Compound  System  Functional  Remark  Result
CHC(C)C(CH$_{3}$)CO(ads) on Ru(10$\bar{1}$5)  -  rev-vdW-DF2  this method missed its lab check  reaction energy to form it from the gases CH$_{4}$, H$_{2}$O and H$_{2}$ 4.99 eV
Al(CH$_{3}$)Cl(ads) on Mo(321)  -  rev-vdW-DF2  this method missed its lab check; some starts fell apart, so it may be short-lived  ΔE$_{form}$ (ref. Al(s), CH$_{4}$(g), HCl(g), H$_{2}$(g)) -2.79 eV
interstitial molecular O$_{2}$ in amorphous InGaZnO$_{4}$ quenched at 270 K/ps  void-adjacent site where it sits as triplet O$_{2}$ in charge state 0, neither O bonded to a metal, E$_{F}$ at the CBM, relative to O$_{2}$ gas  r2SCAN meta-GGA  a learned potential made the glass; not checked against measurements, and a related check on crystals missed; without dispersion; one site in one model  defect formation energy E^f[X^q] for q = 0 0.45 eV; defect formation energy E^f[X^q] for q = -1 -0.29 eV; defect formation energy E^f[X^q] for q = -2 -0.48 eV